Computed values

Compound; Case; Theory; Remark; Result
amorphous SiO2 with 4.1 OH per nm²; etch step (*O)3Si(OH) + HCl(g) → (*O)2SiCl(OH) + *OH (HCl breaking the Si-O back bond), at a site where one Si atom starts bonded to O at 1.60, O at 1.63, O at 1.64, O at 1.64 Å, 1.45 nm² cell; transition-state theory on HSE06-D3(BJ)//r2SCAN+rVV10; "r2SCAN+rVV10 missed its lab check on barriers; one patch of a glass that a learned potential made; one site of one small amorphous model; the surface is metastable, as it has a lower form"; "log10 of the rate of crossing the barrier in s⁻¹ (from the gas at 1 Torr, per free site, 25 °C) -16.1; log10 of the rate of crossing the barrier in s⁻¹ (from the gas at 1 Torr, per free site, 250 °C) -8.2; log10 of the rate of crossing the barrier in s⁻¹ (from the gas at 1 Torr, per free site, 600 °C) -3.9; log10 of the rate constant of crossing the barrier in s⁻¹ (from the adsorbed state, 25 °C) -12.3; log10 of the rate constant of crossing the barrier in s⁻¹ (from the adsorbed state, 250 °C) -2.0; log10 of the rate constant of crossing the barrier in s⁻¹ (from the adsorbed state, 600 °C) 3.4"
Si(110) with a single hydrogen atom chemisorbed on each first-layer silicon atom; etch step (*Si)(*SiH)2SiF + H2O(g) → (*SiH)2SiF(OH) + *SiH (H2O breaking the Si-Si back bond), computational cell spanning 1.25 nm² in the surface plane; transition-state theory on r2SCAN+rVV10; "this method missed its lab check on barriers; a higher saddle may lie on the way"; "log10 of the rate of crossing the barrier in s⁻¹ (from the gas at 1 Torr, per free site, 25 °C) -15.5; log10 of the rate of crossing the barrier in s⁻¹ (from the gas at 1 Torr, per free site, 250 °C) -7.8; log10 of the rate of crossing the barrier in s⁻¹ (from the gas at 1 Torr, per free site, 600 °C) -3.6; log10 of the rate constant of crossing the barrier in s⁻¹ (from the adsorbed state, 25 °C) -10.1; log10 of the rate constant of crossing the barrier in s⁻¹ (from the adsorbed state, 250 °C) -1.2"
adsorbate-free Ge(001)-(2×1); "reaction C2H4(g) → C2H4* (addition to dangling bonds; one C atom bonds to each site) at neighbouring atoms of two dimers in one row (bare Ge and bare Ge), cell cross-section 2.56 nm² parallel to the surface"; transition-state theory on RPBE//r2SCAN+rVV10; r2SCAN+rVV10 missed its lab check on barriers; "log10 of the rate of crossing the barrier in s⁻¹ (from the gas at 1 Torr, per free site, 300 °C) -0.7; log10 of the rate of crossing the barrier in s⁻¹ (from the gas at 1 Torr, per free site, 400 °C) -0.3; log10 of the rate of crossing the barrier in s⁻¹ (from the gas at 1 Torr, per free site, 500 °C) 0.0"
adsorbate-free Si(001)-(2×1); reaction Ge2H6(g) → Ge2H5* + H* (dissociative adsorption) at the two atoms of one dimer (bare Ge and bare Ge), cell cross-section 2.36 nm² parallel to the surface; transition-state theory on RPBE//r2SCAN+rVV10; "r2SCAN+rVV10 missed its lab check on barriers; a barrierless path may exist"; "log10 of the rate of crossing the barrier in s⁻¹ (from the gas at 1 Torr, per free site, 400 °C) -4.0; log10 of the rate of crossing the barrier in s⁻¹ (from the gas at 1 Torr, per free site, 600 °C) -2.8; log10 of the rate of crossing the barrier in s⁻¹ (from the gas at 1 Torr, per free site, 800 °C) -2.0; log10 of the rate of crossing the barrier in s⁻¹ (from the gas at 1 Torr, per free site, 1000 °C) -1.4"
beta-Si3N4 (0001) surface, 6.0 NH2/nm² + 6.0 NH/nm²; "reaction N-SiCl3* + N2H4 → N-SiCl2(NHNH2)* + HCl (co-reactant's ligand exchange; following N-H* + SiCl4 → N-SiCl3* + HCl; the grafted Si is bonded to one NH of the surface), cell cross-section 1.50 nm² parallel to the surface"; transition-state theory on rev-vdW-DF2//r2SCAN+rVV10; "r2SCAN+rVV10 missed its lab check on barriers; the products lie above the transition state"; "log10 of the rate of crossing the barrier in s⁻¹ (from the gas at 1 Torr, per free site, 100 °C) -1.2; log10 of the rate of crossing the barrier in s⁻¹ (from the gas at 1 Torr, per free site, 200 °C) -0.8; log10 of the rate of crossing the barrier in s⁻¹ (from the gas at 1 Torr, per free site, 300 °C) -0.5; log10 of the rate of crossing the barrier in s⁻¹ (from the gas at 1 Torr, per free site, 400 °C) -0.3; log10 of the rate constant of crossing the barrier in s⁻¹ (from the adsorbed state, 100 °C) 4.6; log10 of the rate constant of crossing the barrier in s⁻¹ (from the adsorbed state, 200 °C) 6.5"
fluorinated alpha-Al2O3(0001), 15.3 F/nm²; "ligand transfer F* + SiCl4 → Cl* + SiFCl3, which hands Cl to a top Al atom (originally bonded to 3 O and 3 F; already with 1 Cl in place of as many F), simulation cell with a 1.37 nm² cross-section parallel to the surface"; transition-state theory on RPBE//r2SCAN+rVV10; "r2SCAN+rVV10 missed its lab check on barriers; a higher saddle may lie on the way; a surface atom is also pulled from its site"; "log10 of the rate of crossing the barrier in s⁻¹ (from the gas at 1 Torr, per free site, 150 °C) -21.3; log10 of the rate of crossing the barrier in s⁻¹ (from the gas at 1 Torr, per free site, 250 °C) -16.8; log10 of the rate of crossing the barrier in s⁻¹ (from the gas at 1 Torr, per free site, 350 °C) -13.7"